First-principles data

r²SCAN+rVV10 gives a surface O atom (bonded to 3 In, and to Ga of the adsorbate; 0.4 Å below the adsorbate-free surface's top heavy atom) beside the adsorbed product of the step O-H* + GaMe3 → O-GaMe2* + CH4 on bixbyite-phase In2O3(111) after hydroxylation, with 3.4 OH/nm² in bridging positions (at a coverage of 0.56/nm²) (remark: the product may have lower forms) a d_min(O–In) of 2.15 Å, a longest O–In bond length of 2.31 Å and an interatomic distance of the O-Ga bond (substrate to adsorbate) of 1.92 Å.